Computed values

Q: What does HISS give for V_O + S near the interface of a-SiO2 on a-InGaZnO4 (in the amorphous InGaZnO4, 6.4 Å away from interface 1) (remark: one site in one model; a metastable level in HSE06; the same calculation in HSE06 missed its lab check)?
A: The thermodynamic charge-state transition energy (+1/0) measured from the valence band top of amorphous InGaZnO4 is 1.25 eV.